Simulation summary

crystal; symmetry; case; method; remark; result
In3Te4 (indium telluride); R-3m, #166; -; r2SCAN+D3(BJ); -; density of states within about 0.4 eV of the Fermi level 0.220 states/eV per atom
Cr3FeCo8 intermetallic; Cm, #8; -; DFT-PBEsol; -; "density 9.349 g/cm³; mean distance to the nearest neighbour 2.400 Å; lattice constant a 4.880 Å; lattice constant b 7.808 Å; lattice constant c 6.486 Å; β of the conventional cell 100.8 °"
Ni3Pd2Ag3 intermetallic; C2, #5; -; TASK; -; "density of states within about 0.4 eV of the Fermi level 0.989 states/eV per atom; spin polarisation near the Fermi level -72.27 %; largest spin moment on one atom 0.729 μB"
Cd4HgO5; C2/m; (100) surface, 19.3 Å film; r2SCAN+D3(BJ); doubtful; work function 4.79 eV
BaZn intermetallic; P6_3/mmc, #194; (10-10) surface plane, 12.0 Å film; DFT-PBEsol; -; calculated band gap 0.00 eV
Pt3NiAl4 intermetallic; P4/mmm, #123; -; DFT-r2SCAN; -; density of states within about 0.4 eV of the Fermi level 0.367 states/eV per atom
LaAgO (lanthanum silver oxide); P4/nmm, #129; (100) surface plane, 12.0 Å film; HISS+SOC; doubtful; work function 2.16 eV
SrMg2YAu4 intermetallic; R-3m, #166; neutral Au-on-Mg antisite, 32-atom cell; DFT-PBEsol; -; density of states within about 0.4 eV of the Fermi level 0.480 states/eV per atom
cubic Y2O3; Ia-3, #206; Nb-on-Y substitution (site 1 of 2), 1 in 16; TASK; -; "net spin moment of the cell 2.002 μB; largest spin moment on one atom 1.549 μB"
AgInSe2; Pna21; (100) surface, 14.6 Å film; PET-OMat-S+D3(BJ) (machine-learned potential); -; surface energy 0.42 J/m²
Fe2Ge8As3P5; P1; -; DFT-r2SCAN; -; "density 5.468 g/cm³; mean distance to the nearest neighbour 2.336 Å; lattice constant a 6.288 Å; lattice constant b 6.505 Å; lattice constant c 8.895 Å; mean distance from Ge to its 4 nearest neighbours 2.401 Å"
Ca2Ga3Al; -; (010) film, about 9 Å thick (on the ordered crystal's own axes), with Ge for the outermost Al; DFT-r2SCAN; -; work function 3.69 eV
SrPdCuAsSb; P4/nmm, #129; -; DFT-HSE06; doubtful: it includes the strain energy of another functional's geometry; energy of formation -0.73 eV per atom
MgTiCuIn intermetallic; P4mm, #99; (110) surface plane, 4.3 Å film; r2SCAN+rVV10; -; surface energy 1.29 J/m²
VSnS2Se2; Pm, #6; -; r2SCAN+D3(BJ); -; "density of states within about 0.4 eV of the Fermi level 0.402 states/eV per atom; spin polarisation near the Fermi level 64.67 %; largest spin moment on one atom 1.306 μB"
CaIrP (calcium iridium phosphide); -; slab cut parallel to the (100) plane, about 8 Å thick (on the ordered crystal's own axes), with La for the outermost Ca; DFT-PBEsol; -; density of states within about 0.2 eV of the Fermi level 0.543 states/eV per atom